transition-state theory on r2SCAN+rVV10 predicts that an isolated Sb adatom at the A step of stepped Os(0001) (square microfacet) (remark: this method missed its lab check on barriers) has a rate per path of descending the step by a hop (25 °C) of 9.6e+08 s⁻¹, a rate per path of descending the step by a hop (100 °C) of 4.3e+09 s⁻¹, a rate per path of descending the step by a hop (250 °C) of 2.4e+10 s⁻¹ and a rate per path of descending the step by a hop (400 °C) of 6.2e+10 s⁻¹.